Calculated properties

- a-In–Ga–Zn–O with cation ratio In:Ga:Zn = 5:1:3, In atom (bonded to 6 O; 3.67 Å from the defect) at an O vacancy holding two H (charge 0; as two H on metals; the missing O was bonded to 3 In and 1 Zn; nearest metals In at 2.0 Å, In at 2.5 Å, Zn at 2.5 Å, In at 2.7 Å and In at 2.8 Å): HSE06 on r2SCAN geometries (remark: such values missed their lab check, which had only other elements; a learned potential made the glass; includes a lasting rearrangement of the glass) nuclear quadrupole interaction constant C_Q(¹¹⁵In) -111 MHz
- interstitial O in amorphous InGaZnO4 (cooled at 3 K/ps), at a site where it rests at charge 0 as a peroxide ion, with O bonded to Zn at 2.05 Å, In at 2.24 Å, In at 2.26 Å, and O bonded to In at 2.13 Å, In at 2.17 Å, Fermi level at the conduction band minimum, against ½O2: HISS (remark: a learned potential made the glass; not checked against measurements, and a related check on crystals missed; one site in one model) E^f (q = 0) 0.86 eV
- bare Co(0001), reaction [C6H5N]H* + Hf(NMe2)4 → [C6H5N]Hf(NMe2)3* + HNMe2 (Hf(NMe2)4 = tetrakis(dimethylamido)hafnium) at a full inhibitor layer of aniline (bound by aniline → C6H6N* + ½ H2; 2.0 per nm²), 1.47 nm² cell, gas at 10 Pa: transition-state theory on rev-vdW-DF2//r2SCAN+rVV10 (remark: not checked against measurements; an unconfirmed saddle; with estimated vibrations) log10 of the forward rate constant from the adsorbed state (s⁻¹) at 250 °C 1.5
- zinc-blende GaAs (space group F-43m), Mo on Ga's site, charge +1, 2 unpaired electrons, no free-carrier scattering: r2SCAN + T-matrix and Boltzmann transport (remark: this method missed its lab check on dopants that give free carriers; the defect's scattering is probably a little low; leaves out scattering by the defect's spin or reorientation) phonon thermal conductivity at 300 K and a defect density of 1 × 10¹⁷ cm⁻³ 42.6 W m⁻¹ K⁻¹, lattice component of the thermal conductivity at 300 K with 1 × 10¹⁸ defects per cm³ 42.4 W m⁻¹ K⁻¹, κph (T = 300 K, n_def = 1 × 10¹⁹ cm⁻³) 41.0 W m⁻¹ K⁻¹, lattice thermal conductivity at 300 K for a defect concentration of 1 × 10²⁰ cm⁻³ 32.3 W m⁻¹ K⁻¹, κ_lat(300 K) at a defect concentration of 1×10²¹ cm⁻³ 15.5 W m⁻¹ K⁻¹
- alpha-aluminum oxide, N_i, charge -1, C1 symmetry, local vibrational mode: the highest of 2, mainly a stretch of O-N: r2SCAN (remark: its lab check passed, but had no case like this) harmonic frequency 1033 1/cm, localised-mode wavenumber in the harmonic approximation for ¹⁵N rather than ¹⁴N on the defect's N site 1020 1/cm, harmonic wavenumber after ¹⁶O → ¹⁸O isotopic substitution of one oxygen atom 1.49 Å from the defect's nitrogen 1004 1/cm
- Cl atom elimination from TaFCl upon gas-phase electron capture to leave the TaF⁻ anion: PBE0-D3(BJ)//ωB97X-D3(BJ) (remark: not checked against measurements; a ground state's spin is unsure) reaction threshold energy from thermochemistry at 0 K 4.47 eV
- bare Mo(110) surface, Si atom (bonded to 2 H and N, and to 2 Mo of the surface; one of 2 alike) of intact adsorbed trisilylamine, adsorbed at an areal density of 0.89/nm²: r2SCAN+rVV10 (remark: partly dissociated, with a bond stretched by over 18%; at best metastable, as a reacted form is lower) length of the shortest silicon–hydrogen bond 1.49 Å, length of the longest silicon–hydrogen bond 1.67 Å, d(Si–N) 1.82 Å, minimum adsorbate–substrate bond length d(Si–Mo) 2.52 Å, longest Si–Mo bond length to the surface 2.66 Å, height h above the top non-H atom of the adsorbate-free slab 2.1 Å
- germanium, (O_i–O_i) defect complex, lowest formation energy configuration for each q: HSE06 lowest eigenvalue of the elastic dipole tensor in charge state 0 (positive for lattice expansion) 5.3 eV, intermediate eigenvalue of the elastic dipole tensor in charge state 0 (positive for lattice expansion) 9.9 eV, highest principal component of the elastic dipole tensor, P_max (charge state 0, positive for expansion of the host) 14.9 eV
- a-HfO2 slab with 6.7 surface OH per nm², reaction O-H* + SiMe3(NEt2) → O-SiMe3* + HNEt2 (SiMe3(NEt2) = (diethylamino)trimethylsilane), 1.19 nm² periodic slab, gas held at 10 Pa: transition-state theory on rev-vdW-DF2//r2SCAN+rVV10 (remark: this method missed its lab check on sticking probabilities; one patch of a glass that a learned potential made; the saddle covers only part of the step) Arrhenius activation energy for reaction from the adsorbed state (250 °C) 0.85 eV, log10 of the forward rate constant from the adsorbed state (s⁻¹) at 250 °C 2.8, log10(k_−1/s⁻¹) for the reverse step at 250 °C -0.3, log10 of the reaction probability per surface collision at 250 °C -8.5
- 4H-SiC (space group P63mc), B on C's site next to a vacancy of C, in its lowest form at each charge: HSE06 (remark: not checked against measurements) ΔV_rel (q = +1, EF = EV) 4.1 Å3, relaxation volume of the defect with charge +1, electron chemical potential at the CBM 4.5 Å3, strain derivative of the defect formation energy, dE_f/dε, for biaxial tension in the (001) plane, q = +1, EF at the VBM -116 meV/%, lowest slope of formation energy vs. tensile strain among defect orientations, uniaxial stress along [100], charge +1, Fermi level at the valence band maximum -66 meV/%, formation energy change per unit tensile strain under [100] uniaxial stress, highest value over orientations, q = +1, EF at the valence band maximum -21 meV/%
- Ir(CH2CHCH2)(CO)2* → Ir(CO)2* + CH2CHCH2* on Ir(111): rev-vdW-DF2 stretched Ir-C bond length in the TS geometry (bond breaking) 2.38 Å, abs(ν_imag) at the TS, rigid slab 199 1/cm, q_ads(TS), net Bader charge -0.20 e, change in forward activation energy on including zero-point energy -0.09 eV
- monoclinic Al3N4Y (space group Cm), Ru_Y, ordered alloy: HSE06 (remark: less sure for a partly filled d or f shell; a charge may not be stable; the carriers may be the host's own; the host's gap may be too narrow) charge-state transition level (3+/2+) referenced to the VBM 0.01 eV, charge-state transition level (3+/2+) under the CBM 3.73 eV
- polar orthorhombic (Pca21) ZrO2 with Ti on 9.38% of the cation sites, stress-free, one quasi-random Zr29Ti3O64 cell, uniform polarization reversal with oxygen crossing the cation planes, through Pbcm: HSE06 on r2SCAN+rVV10 geometries calculated bandgap (at the transition state) 4.7 eV
- a-SiO2 slab with 4.1 surface OH per nm², reaction O-H* + SiH(NMe2)3 → O-SiH(NMe2)2* + HNMe2 (SiH(NMe2)3 = tris(dimethylamino)silane) at a full inhibitor layer of (dimethylamino)trimethylsilane (bound by SiMe3(NMe2) + H* → SiC3H9* + C2H7N; 2.8 per nm²), 1.45 nm² periodic slab, gas held at 10 Pa: transition-state theory on rev-vdW-DF2//r2SCAN+rVV10 (remark: not checked against measurements; a higher saddle may lie on the way; an unconfirmed saddle; one patch of a glass that a learned potential made; the by-product is still bonded; the slab has a lower form; with estimated vibrations) log10(k_−1/s⁻¹) for the reverse step at 250 °C 8.2
- bare TiN(100) slab, reaction SiMe3(NHSiMe3) → C6H18NSi2* + H* (by C-H scission, with the H going to the surface's N; SiMe3(NHSiMe3) = hexamethyldisilazane), 1.16 nm² periodic slab, gas held at 10 Pa: transition-state theory on rev-vdW-DF2//r2SCAN+rVV10 (remark: this method missed its lab check on sticking probabilities; with estimated vibrations) log10 of the forward rate constant from the adsorbed state (s⁻¹) at 250 °C 1.7
- gas-phase reaction AlH2(dmap) → AlH(CH3N(CH2)CH2CH(CH3)O) + H2, dmap: 1-dimethylamino-2-propoxide: optB88-vdW//PBE0-D3(BJ) (remark: the same calculation in ωB97M-V missed its lab check) ΔH_rxn at 298 K 106.5 kJ/mol